Calculated properties

formula & space group & theory & V/N [Å3/atom] \\
\hline
VWB$_{4}$ & Immm & PBEsol & 8 \\